With r2SCAN, we obtain for AgCu<sub>2</sub>SbS<sub>4</sub> (space group I-42m) a vibrational free energy at 50 K of 31 meV/atom, a vibrational free energy at 100 K of 26 meV/atom, a vibrational free energy at 200 K of 5 meV/atom, a vibrational free energy at 298 K of -27 meV/atom, a vibrational free energy at 600 K of -168 meV/atom and a vibrational free energy at 1000 K of -414 meV/atom.

Calculations on SrP<sub>8</sub>N<sub>14</sub> (space group Cmcm) with r2SCAN yield a frequency of the highest polar LO mode of 1579 cm⁻¹.

With r2SCAN, we obtain for La<sub>2</sub>P<sub>3</sub>N<sub>7</sub> (space group C2/c) (at 600 kelvin) a Λ<sub>median</sub> of heat-carrying phonons of 54 nm, a median group velocity of heat-carrying phonons of 3.7 km s⁻¹ and a thermal-conductivity-weighted median phonon lifetime of 11 ps.

Calculations on Co<sub>3</sub>Cr<sub>4</sub>(PO<sub>4</sub>)<sub>6</sub> (space group P-1) (at 600 kelvin) with r2SCAN+U yield an a-axis lattice thermal conductivity of 3.5 W/m·K, a κ<sub>L</sub>,b of 3.1 W/m·K and a lattice thermal conductivity along the c axis of 3.2 W/m·K.